Computed values

HfZrBr₈ (P2) by PBE+D3(BJ) (remark: doubtful) => harmonic average of the effective mass of holes over crystal directions 1.297 m₀
CdMgS₂ (P3m1) by HSE06@PBE => calculated maximum gap around the Fermi energy 2.915 eV, calculated energy gap between occupied and unoccupied states 2.915 eV